pristine rutile TiO2(110) after adsorption of 7.8 HBr/nm², 1.15 nm² surface cell by r2SCAN+rVV10 (remark: sensitive to the slab's thickness) → energy of the highest occupied electronic state in the slab's upper half, with the vacuum level at zero -7.56 eV, vacuum-referenced CBM projected on the upper half of the slab -6.17 eV